When CaTiO3 in the perovskite structure with 2 Ba and 2 Hf substituting for Ca and Ti, respectively, per 8 f.u. (one SQS realization, σ = 0, space group Cc) is calculated with r²SCAN+rVV10 (remark: not checked against measurements), the CN_eff(Ca) is 7.6, the largest Ca displacement magnitude u_max from ideal positions is 0.48 Å, the mean distance between titanium and its coordinating neighbours is 1.935 Å, the minimum first-shell bond length R_min of Ti is 1.810 Å, the CN_eff(Ti) is 5.2 and the largest Ti displacement magnitude u_max from ideal positions is 0.22 Å.